Calculated properties

Formula, Space group, System, Method, Computed band gap [eV], experiment
Sn₃GeS₄Se₄, "Pm, monoclinic", -, HSE06+D3, 1.22, -
CaSnF₆(0 0 1) surface, "Fm3̄m, cubic", film thickness 4.2 Å, DFT (PBEsol), 5.53, -
ordered Si₀.₅Ge₀.₅(0 0 1) surface, "P4₁22, tetragonal", 6.9 Å thick hydrogen-passivated film, hybrid DFT (HSE06), 2.55, "Si0.5Ge0.5 (alloy, amorphous): optical gap 1.45 eV (film, hydrogenated a-Si,Ge:H, about 50 at.% Ge, glow discharge, Tauc plot)"
O3-NiO₂, -, "2D sheet, 3L", r2SCAN+D3(BJ), 1.47, -
Fe₈Al₃(101̄1) surface, "R3̄m, rhombohedral", film thickness 6.9 Å, DFT (PBEsol), 0.00, -
ScNiSn, -, "slab model of the (100) surface, approximately 10 Å thick, with In on the outermost Sn sites", DFT (r2SCAN), 0.00, -
Ni₄InSb, "Cmcm, orthorhombic", -, v2-sregTM, 0.00, -
Ta₃Au₂, "I4/mmm, tetragonal", -, OFR2, 0.00, -